Simulation summary

| Formula | System | Functional | Remark | Quadrupole coupling C_Q of ²H [MHz] | Field-gradient asymmetry η |
|---|---|---|---|---|---|
| amorphous In-Ga-Zn oxide (In:Ga:Zn = 2:1:3) | H atom (of a hydroxyl; nearest O at 0.967 and 2.35 Å; its O has In at 2.20 Å (which has 6 O), In at 2.20 Å (5 O), In at 2.48 Å (4 O)) at interstitial H (charge -1; as a hydroxyl; nearest metals In at 2.5 Å, In at 2.5 Å, Zn at 2.9 Å, In at 2.9 Å and Zn at 3.0 Å) | HSE06 on r2SCAN geometries | such values missed their lab check, which had only other elements; a learned potential made the glass; metals trap two of the electrons, and in HSE06 such forms are almost never as stable as charge +1; includes a lasting rearrangement of the glass | 0.304 | 0.04 |
| amorphous In-Zn oxide (In:Zn = 1:5) | H atom (of a hydroxyl; nearest O at 0.994 and 3.08 Å; its O has Zn at 1.91 Å (which has 4 O), Zn at 1.94 Å (4 O), Zn at 2.13 Å (5 O)) at interstitial H (charge -1; as a hydroxyl; nearest metals Zn at 2.0 Å, Zn at 2.3 Å, Zn at 2.5 Å, Zn at 2.5 Å and Zn at 2.8 Å) | LAK on r2SCAN geometries | such values missed their lab check, which had only other elements; a learned potential made the glass; it may ionize in a larger cell; metals trap two of the electrons, and in HSE06 such forms are almost never as stable as charge +1 | 0.210 | 0.07 |